Calculated properties

Ta$_4$FePt (P4/mcc, No. 124), (1 0 1)-oriented surface, thickness t = 5.9 Å by PBEsol → surface energy 2.9 J/m²
Pt$_2$Cu (I4/mmm, No. 139), (0 0 1)-oriented surface, thickness t = 5.6 Å by HSE12 (remark: doubtful: it includes the strain energy of another functional's geometry) → surface energy 2.0 J/m²
La2NiGa6 (Fm-3m), (110) surface, 12.5 Å film by HSE06 (remark: doubtful: it includes the strain energy of another functional's geometry) → surface energy 1.1 J/m²
SrMgPd$_4$Sn$_2$ (R$\bar{3}$m, No. 166), (11$\bar{2}$0)-oriented surface, thickness t = 9.0 Å by rev-vdW-DF2 (remark: doubtful: it includes the strain energy of another functional's geometry) → surface energy 1.0 J/m²
TaVWSi$_6$ (Fmm2, No. 42), (0 1 0)-oriented surface, thickness t = 7.9 Å by PET-MAD-S 1.6 (machine-learned potential) → surface energy 2.0 J/m²
Ru2NiCuAl4 (I4mm), (100) surface, 8.0 Å film by r2SCAN+rVV10 (remark: doubtful: it includes the strain energy of another functional's geometry) → surface energy 2.3 J/m²
RhCu5 (P4/mmm), (110) surface, 7.3 Å film by r2SCAN → surface energy 1.9 J/m²
Y6SbTe3S2 (C2/m), (010) surface, 12.3 Å film by r2SCAN+rVV10 → surface energy 1.1 J/m²
MgCdZnS$_3$ (Imm2, No. 44), (0 1 0)-oriented surface, thickness t = 7.9 Å by LDA+U (remark: doubtful: it includes the strain energy of another functional's geometry) → surface energy 0.6 J/m²
Ba$_2$MgBi$_2$ (Cmc2$_1$, No. 36), (1 0 0)-oriented surface, thickness t = 5.0 Å by HSEsol (remark: doubtful: it includes the strain energy of another functional's geometry) → surface energy 0.6 J/m²
RuRh$_2$Pd (R$\bar{3}$m, No. 166), (11$\bar{2}$0)-oriented surface, thickness t = 9.4 Å by HSE06 (remark: doubtful: it includes the strain energy of another functional's geometry) → surface energy 2.5 J/m²
Sr$_2$O$_5$I (C2, No. 5), (1 0 0)-oriented surface, thickness t = 9.1 Å by vdW-DF-cx (remark: doubtful: it includes the strain energy of another functional's geometry) → surface energy 1.0 J/m²
InSbTe2 (R-3m), (10-10) surface, 5.1 Å film by WC (remark: doubtful: it includes the strain energy of another functional's geometry) → surface energy 0.4 J/m²
LaZrAs (P4/nmm, No. 129), (0 0 1)-oriented surface, thickness t = 8.2 Å by PBEsol → surface energy 0.7 J/m²
Y$_3$Au$_2$Ga (P4/mmm, No. 123), (1 1 0)-oriented surface, thickness t = 10.0 Å by r2SCAN+SOC (remark: doubtful: it includes the strain energy of another functional's geometry) → surface energy 1.1 J/m²
neptunium antimonide (Fm$\bar{3}$m, No. 225), (0 0 1)-oriented surface, thickness t = 15.3 Å by r2SCAN → surface energy 0.3 J/m²
magnesium acetylide (P4$_2$/mnm, No. 136), (1 1 0)-oriented surface, thickness t = 5.5 Å by HSE06 → surface energy 0.7 J/m²
MnIr$_4$ (I4/m, No. 87), (0 0 1)-oriented surface, thickness t = 3.8 Å by PET-OMat-S (machine-learned potential) (remark: not the ground state) → surface energy 2.7 J/m²
BaMgAu (P$\bar{6}$2m, No. 189), (10$\bar{1}$0)-oriented surface, thickness t = 14.0 Å by MACE-MPA-0 (machine-learned potential) → surface energy 0.4 J/m²
BaAgCuSb$_2$ (P4/nmm, No. 129), (1 0 0)-oriented surface, thickness t = 4.7 Å by r2SCAN+D3(BJ) → surface energy 0.8 J/m²
In$_2$Sn (C2/m, No. 12), (0 0 1)-oriented surface, thickness t = 13.0 Å by LDA (remark: doubtful: it includes the strain energy of another functional's geometry) → surface energy 0.5 J/m²
Ag$_6$Al (C2/m, No. 12), (0 0 1)-oriented surface, thickness t = 18.8 Å by r2SCAN+D3(BJ)-ATM → surface energy 1.3 J/m²
CoIn$_6$Bi$_2$ (P$\bar{6}$2m, No. 189), (10$\bar{1}$0)-oriented surface, thickness t = 13.8 Å by HSE06 (remark: doubtful: it includes the strain energy of another functional's geometry) → surface energy 0.3 J/m²
Mg$_2$ZnSi (Amm2, No. 38), (0 1 0)-oriented surface, thickness t = 7.8 Å by r2SCAN → surface energy 0.9 J/m²
Cd2ZnSeTe2 (Cmc21), (100) surface, 6.6 Å film by HSE06 → surface energy 0.3 J/m²
Sc$_2$NiAs (Amm2, No. 38), (0 1 0)-oriented surface, thickness t = 3.7 Å by PBEsol → surface energy 1.6 J/m²
BaRu$_2$BP (I4mm, No. 107), (1 0 0)-oriented surface, thickness t = 6.0 Å by r2SCAN → surface energy 1.7 J/m²
Y$_4$AuAl$_3$ (P4/mmm, No. 123), (1 1 0)-oriented surface, thickness t = 12.6 Å by PET-MAD-S 1.6 (machine-learned potential) → surface energy 1.2 J/m²
Au4Ag (C2/m), (110) surface, 6.9 Å film by EAM (force field) (remark: doubtful) → surface energy 1.2 J/m²
Ca$_4$In$_2$O (I4$_1$/amd, No. 141), (0 0 1)-oriented surface, thickness t = 20.5 Å by PBEsol → surface energy 0.8 J/m²
ZrNiGe (Pnma), (100) surface, 13.0 Å film by HSE06 (remark: doubtful: it includes the strain energy of another functional's geometry) → surface energy 2.4 J/m²
RbHgBiBr$_6$ (P312, No. 149), (11$\bar{2}$0)-oriented surface, thickness t = 11.0 Å by r2SCAN (remark: doubtful: the cells may differ in a second way, such as a distortion that only some of them made, so their differences needn't come from the stated change) → surface energy 0.1 J/m²